Calculations on La4Ni3Bi8 [P-4m2] with r2SCAN+rVV10 yield a reflectivity for light of wavelength 450 nm of 41 %, a reflectivity for light of wavelength 550 nm of 46 %, a reflectivity for light of wavelength 633 nm of 45 % and a reflectivity for light of wavelength 650 nm of 46 %.
With DFT (r2SCAN), we obtain for LaY2In [Imm2] a reflectivity for light of wavelength 450 nm of 53 %, a reflectivity for light of wavelength 550 nm of 55 %, a reflectivity for light of wavelength 633 nm of 58 % and a reflectivity for light of wavelength 650 nm of 57 %.
Calculations on tetragonal LaRu$_2$SiP [I4mm, No. 107] with DFT (r2SCAN) yield a reflectivity for light of wavelength 450 nm of 40 %, a reflectivity for light of wavelength 550 nm of 46 %, a reflectivity for light of wavelength 633 nm of 42 % and a reflectivity for light of wavelength 650 nm of 41 %.
Calculations on NiCuIn3 [Imma] with DFT (r2SCAN) yield a reflectivity for light of wavelength 450 nm of 58 %, a reflectivity for light of wavelength 550 nm of 58 %, a reflectivity for light of wavelength 633 nm of 63 % and a reflectivity for light of wavelength 650 nm of 64 %.
Calculations on rhombohedral SrCa$_2$Ga$_2$Al$_2$ [R$\bar{3}$m, No. 166] with DFT (r2SCAN) yield a reflectivity for light of wavelength 450 nm of 56 %, a reflectivity for light of wavelength 550 nm of 63 %, a reflectivity for light of wavelength 633 nm of 61 % and a reflectivity for light of wavelength 650 nm of 59 %.
Calculations on Sr2Cu4SnSb3 [P-4m2] with DFT (r2SCAN) yield a reflectivity for light of wavelength 450 nm of 46 %, a reflectivity for light of wavelength 550 nm of 39 %, a reflectivity for light of wavelength 633 nm of 33 % and a reflectivity for light of wavelength 650 nm of 33 %.
Calculations on cubic BaTaS$_3$ [Pm$\bar{3}$m, No. 221] with DFT (r2SCAN) yield a reflectivity for light of wavelength 450 nm of 35 %, a reflectivity for light of wavelength 550 nm of 21 %, a reflectivity for light of wavelength 633 nm of 16 % and a reflectivity for light of wavelength 650 nm of 15 %.
With DFT (r2SCAN), we obtain for V [P63/mmc] a reflectivity for light of wavelength 450 nm of 55 %, a reflectivity for light of wavelength 550 nm of 63 %, a reflectivity for light of wavelength 633 nm of 67 % and a reflectivity for light of wavelength 650 nm of 67 %.
With DFT (r2SCAN), we obtain for MgPd3B [P4/mbm] a reflectivity for light of wavelength 450 nm of 51 %, a reflectivity for light of wavelength 550 nm of 56 %, a reflectivity for light of wavelength 633 nm of 60 % and a reflectivity for light of wavelength 650 nm of 61 %.
Calculations on Zr3AuN [Pm-3m] with DFT (r2SCAN) yield a reflectivity for light of wavelength 450 nm of 55 %, a reflectivity for light of wavelength 550 nm of 51 %, a reflectivity for light of wavelength 633 nm of 51 % and a reflectivity for light of wavelength 650 nm of 51 %.
Calculations on tetragonal SrCu$_2$Ga$_2$ [I4/mmm, No. 139] with DFT (r2SCAN) yield a reflectivity for light of wavelength 450 nm of 67 %, a reflectivity for light of wavelength 550 nm of 78 %, a reflectivity for light of wavelength 633 nm of 79 % and a reflectivity for light of wavelength 650 nm of 79 %.
Calculations on SrCaZn4 [Imm2] with DFT (r2SCAN) yield a reflectivity for light of wavelength 450 nm of 63 %, a reflectivity for light of wavelength 550 nm of 65 %, a reflectivity for light of wavelength 633 nm of 64 % and a reflectivity for light of wavelength 650 nm of 62 %.
Calculations on monoclinic Ca$_2$PtCu [P2$_1$/m, No. 11] with DFT (r2SCAN) yield a reflectivity for light of wavelength 450 nm of 45 %, a reflectivity for light of wavelength 550 nm of 52 %, a reflectivity for light of wavelength 633 nm of 51 % and a reflectivity for light of wavelength 650 nm of 51 %.
Calculations on rhombohedral Ba$_4$CaLa$_3$Te$_8$ [R$\bar{3}$m, No. 166] with r2SCAN+rVV10 yield a reflectivity for light of wavelength 450 nm of 22 %, a reflectivity for light of wavelength 550 nm of 14 %, a reflectivity for light of wavelength 633 nm of 10 % and a reflectivity for light of wavelength 650 nm of 10 %.
Calculations on monoclinic Y$_4$SbAs$_2$P [P2/m, No. 10] with r2SCAN+rVV10 yield a reflectivity for light of wavelength 450 nm of 34 %, a reflectivity for light of wavelength 550 nm of 35 %, a reflectivity for light of wavelength 633 nm of 37 % and a reflectivity for light of wavelength 650 nm of 37 %.
With DFT (r2SCAN), we obtain for tetragonal La$_2$Pt$_4$InSb$_3$ [P$\bar{4}$m2, No. 115] a reflectivity for light of wavelength 450 nm of 43 %, a reflectivity for light of wavelength 550 nm of 49 %, a reflectivity for light of wavelength 633 nm of 49 % and a reflectivity for light of wavelength 650 nm of 49 %.
With DFT (r2SCAN), we obtain for ε-Cu$_{15}$Si$_4$ a reflectivity for light of wavelength 450 nm of 54 %, a reflectivity for light of wavelength 550 nm of 55 %, a reflectivity for light of wavelength 633 nm of 56 % and a reflectivity for light of wavelength 650 nm of 57 %.
With DFT (r2SCAN), we obtain for orthorhombic CaRhIn$_4$ [Pmma, No. 51] a reflectivity for light of wavelength 450 nm of 62 %, a reflectivity for light of wavelength 550 nm of 66 %, a reflectivity for light of wavelength 633 nm of 65 % and a reflectivity for light of wavelength 650 nm of 65 %.
Calculations on tetragonal Ru$_2$ZrIn [P4/mmm, No. 123] with DFT (r2SCAN) yield a reflectivity for light of wavelength 450 nm of 47 %, a reflectivity for light of wavelength 550 nm of 48 %, a reflectivity for light of wavelength 633 nm of 47 % and a reflectivity for light of wavelength 650 nm of 46 %.
Calculations on orthorhombic BiSn$_2$Te$_3$ [Immm, No. 71] with r2SCAN+rVV10 yield a reflectivity for light of wavelength 450 nm of 76 %, a reflectivity for light of wavelength 550 nm of 74 %, a reflectivity for light of wavelength 633 nm of 76 % and a reflectivity for light of wavelength 650 nm of 76 %.
Calculations on tetragonal Ba$_2$Zn$_4$GaSn$_3$ [P$\bar{4}$m2, No. 115] with DFT (r2SCAN) yield a reflectivity for light of wavelength 450 nm of 58 %, a reflectivity for light of wavelength 550 nm of 54 %, a reflectivity for light of wavelength 633 nm of 51 % and a reflectivity for light of wavelength 650 nm of 50 %.
Calculations on monoclinic ZnIn$_8$Sn$_2$ [C2/m, No. 12] with DFT (r2SCAN) yield a reflectivity for light of wavelength 450 nm of 88 %, a reflectivity for light of wavelength 550 nm of 87 %, a reflectivity for light of wavelength 633 nm of 87 % and a reflectivity for light of wavelength 650 nm of 87 %.
With DFT (r2SCAN), we obtain for Sc2GaAl [Pmma] a reflectivity for light of wavelength 450 nm of 57 %, a reflectivity for light of wavelength 550 nm of 59 %, a reflectivity for light of wavelength 633 nm of 61 % and a reflectivity for light of wavelength 650 nm of 61 %.
With DFT (r2SCAN), we obtain for rhombohedral Sc$_4$AgAuGa$_2$ [R$\bar{3}$m, No. 166] a reflectivity for light of wavelength 450 nm of 43 %, a reflectivity for light of wavelength 550 nm of 45 %, a reflectivity for light of wavelength 633 nm of 44 % and a reflectivity for light of wavelength 650 nm of 44 %.
Calculations on tetragonal YNi$_2$Al$_2$ [I4/mmm, No. 139] with DFT (r2SCAN) yield a reflectivity for light of wavelength 450 nm of 46 %, a reflectivity for light of wavelength 550 nm of 49 %, a reflectivity for light of wavelength 633 nm of 59 % and a reflectivity for light of wavelength 650 nm of 61 %.
With DFT (r2SCAN), we obtain for Ti3NbIr [P-1] a reflectivity for light of wavelength 450 nm of 54 %, a reflectivity for light of wavelength 550 nm of 59 %, a reflectivity for light of wavelength 633 nm of 60 % and a reflectivity for light of wavelength 650 nm of 60 %.
Calculations on tetragonal Mg2Pt5CuB2 (magnesium platinum copper boride) [P4/mbm] with DFT (r2SCAN) yield a reflectivity for light of wavelength 450 nm of 49 %, a reflectivity for light of wavelength 550 nm of 56 %, a reflectivity for light of wavelength 633 nm of 58 % and a reflectivity for light of wavelength 650 nm of 58 %.
Calculations on tetragonal Ag$_5$Te$_4$ [I4/m, No. 87] with DFT (r2SCAN) yield a reflectivity for light of wavelength 450 nm of 35 %, a reflectivity for light of wavelength 550 nm of 40 %, a reflectivity for light of wavelength 633 nm of 34 % and a reflectivity for light of wavelength 650 nm of 33 %.
Calculations on SrPtTe [P63/mmc] with r2SCAN+rVV10 yield a reflectivity for light of wavelength 450 nm of 36 %, a reflectivity for light of wavelength 550 nm of 42 %, a reflectivity for light of wavelength 633 nm of 45 % and a reflectivity for light of wavelength 650 nm of 44 %.
With DFT (r2SCAN), we obtain for cubic MgAl$_7$ [Fm$\bar{3}$m, No. 225] a reflectivity for light of wavelength 450 nm of 89 %, a reflectivity for light of wavelength 550 nm of 89 %, a reflectivity for light of wavelength 633 nm of 85 % and a reflectivity for light of wavelength 650 nm of 83 %.
Calculations on tetragonal Y$_3$PdAg$_2$ [P4/mmm, No. 123] with DFT (r2SCAN) yield a reflectivity for light of wavelength 450 nm of 32 %, a reflectivity for light of wavelength 550 nm of 40 %, a reflectivity for light of wavelength 633 nm of 51 % and a reflectivity for light of wavelength 650 nm of 54 %.
With DFT (r2SCAN), we obtain for orthorhombic IrPtZn$_6$ [Fmmm, No. 69] a reflectivity for light of wavelength 450 nm of 57 %, a reflectivity for light of wavelength 550 nm of 61 %, a reflectivity for light of wavelength 633 nm of 67 % and a reflectivity for light of wavelength 650 nm of 68 %.